First-principles data

With r2SCAN, calibrated, we obtain for SnIrTe (P2_1/c) (element: Sn) a δ_IS(¹¹⁹Sn) of 2.02 mm/s.

Calculations on Ca2Zn3Sn6 (Cmcm) (element: Sn) with r2SCAN, calibrated yield a δ_IS(¹¹⁹Sn) of 2.15 mm/s.

With r2SCAN, calibrated, we obtain for YPd15Sn4 (P4/mmm) (element: Sn) a δ_IS(¹¹⁹Sn) of 1.73 mm/s.